Computed values

According to HSE06, Ba2Cu2CoO2S2 [I4/mmm, no. 139] has a net magnetization of 0.33 μB per atom. At the HSE06 level, a vanadium atom occupying a Mo lattice site in layered hexagonal MgMoN2 (substituted fraction x = 1/8) (remark: doubtful) shows a calculated largest gap near E_F of 0.805 eV. At the HSE12s level, a neutral Se-site vacancy (V_Se) (next to 6 Zr) in ZrTiCSe [P-6m2, no. 187] (32-atom host supercell) shows a density of states N(E) averaged over approximately E_F ± 0.4 eV of 0.275 states/eV per atom. At the r²SCAN+D3(BJ) level, ordered In0.5Ga0.5Se [Pmm2, no. 25] shows a cell volume per atom of 27.2 A^3/atom. At the HSE06 level, the (110) surface of CrIrGa2 [Fm-3m] (6.4 Å film) shows a calculated band gap of 0.00 eV. At the r²SCAN+rVV10 level, Zn substituting for V in TaVO5 [Pnma] (1 in 4) (remark: doubtful: it includes the strain energy of another functional's geometry) shows a ΔE_sub of 10.11 eV. According to mBEEF, a (100)-oriented HfTiCu3 surface [P4/nmm, no. 129] (9.5-Å-thick slab) has an E_vac − E_F of 3.88 eV. At the vdW-DF-cx level, MoRh6Ga [P4/mmm] (remark: doubtful: it includes the strain energy of another functional's geometry) shows a formation energy per atom of -0.32 eV per atom. According to r²SCAN+D3(BJ)-ATM, a two-dimensional crystal of TaSn2SSe5 [Cm, no. 8] (1 monolayer) has a cleavage energy of 0.25 J/m². At the MS-PBEl level, NbTi2Te6 [C2/m, no. 12] (remark: doubtful: it includes the strain energy of another functional's geometry) shows a formation energy per atom of -0.62 eV per atom. At the HSE06 level, RuCo4Al5 [P4/mmm, no. 123] shows a calculated band gap of 0.00 eV. At the PET-MAD-S 1.6 (machine-learned potential) level, Ni10Ag2ZnSb3 [Pmm2, no. 25] (far configuration) shows a pair association energy (negative favors association) of -0.585 eV. At the PBEsol level, the (10-10) surface of Y2RhGa3 [P63/mmc] (9.4 Å film) shows a γ_surf of 1.22 J/m². According to LDA, a neutral Si antisite on the Sn site (Si_Sn) (next to 3 Ge and 1 Si) in SnGeSi4 [P3m1, no. 156] (pure-element reservoirs, 36-atom supercell) (remark: doubtful: it includes the strain energy of another functional's geometry) has an energy of formation of -0.37 eV. According to r²SCAN+D3(BJ), Ga10Al6PSe13S2 [Pm, no. 6] (close dopant pair) has a minimum P–P separation of 3.744 Å. According to rVV10, a La atom occupying a Hf lattice site (La_Hf) in HfZr2S4Se2 [P3m1, no. 156] (substituted fraction x = 1/4) (remark: doubtful) has a ΔE_sub of 0.62 eV.